a layer of atomic H on the Al-terminated Al3Ti(110) surface, 10.0 H atoms/nm² by r2SCAN+rVV10 on rescaled rev-vdW-DF2 geometries (remark: the same calculation in rev-vdW-DF2 missed its lab check on pure metals) -> mean adsorption energy per H atom relative to gaseous ½ H₂, negative if exothermic -0.12 eV
a layer of atomic H on the Ru(10-11) surface, 10.6 H atoms/nm² by BEEF-vdW on rescaled rev-vdW-DF2 geometries (remark: the same calculation in rev-vdW-DF2 missed its lab check on pure metals) -> mean adsorption energy per H atom relative to gaseous ½ H₂, negative if exothermic -0.40 eV